Computed values

Within r2SCAN with half a core hole, an O atom (neighbours Ga at 1.86 Å (which has 4 O), Ga at 1.86 Å (4 O), Zn at 2.03 Å (4 O)) in low-density a-InGaZnO4 model with ρ = 4.75 g·cm⁻³ (defect-free, quenched sample 3, 1 eV broadening, energy scale calibrated to ZnO's measured peak) (remark: not checked against measurements; a learned potential made the glass) is found to have an absorption cross-section at the only O K-edge peak of 1.28 Mb.